{"formula": "layered hexagonal AlN, held flat, with Hf substituted on 6.25% of cation sites and 2.08% of cation sites left vacant for charge compensation", "case": "epitaxially strained to the (0001) plane of the wurtzite phase at +2% biaxial strain, single Al44Hf3N48 SQS", "xc": "DFT-PBEsol", "remark": "the same calculation in HSE06 missed its lab check", "calculated bandgap (counting any defect levels) [eV]": 2.71}